Computed values

Compound & Symmetry & Theory & Result \\
\hline
Ba2ScMoO6 & I4/mmm & r²SCAN+U & magnetic moment 0.00 μB/atom \\
Cs2CrIF6 & I4/mmm & r²SCAN+U & saturation magnetization 0.17 T \\
Cr$_{2}$O$_{8}$SbZr & Cmmm & r²SCAN+U & absorption cross section per particle volume (C$_{abs}$/V) for a small sphere immersed in water, 400 to 700 nm 1.1 μm²/μm³; absorption cross section per particle volume (C$_{abs}$/V) for a small sphere immersed in water, 700 to 1350 nm 4.2 μm²/μm³ \\
AtClGa & C2/m & r²SCAN+rVV10 & formation energy -0.78 eV per atom \\
HfAsS & Immm & r²SCAN & modulus of rigidity 75.1 GPa; Young's modulus of elasticity 185 GPa; Poisson's ratio σ 0.23; D$_{calc}$ 8.36 g/cm3; bulk modulus under hydrostatic loading 112 GPa; Ranganathan–Ostoja-Starzewski anisotropy index 0.46 \\
IrMnSi$_{2}$Sr & I$\bar{4}$m2 & r²SCAN & bulk elastic modulus 86 GPa \\
AgCsTe$_{2}$ & C2/m & r²SCAN+rVV10 & per-atom electron population of the occupied Te(5p) states 4.6; VBM-referenced center of mass of the occupied Te 5p partial DOS -2.57 eV \\
weberite-type Gd$_{3}$NbO$_{7}$ & Cmcm & r²SCAN & average electron effective mass 1.90 m_0 \\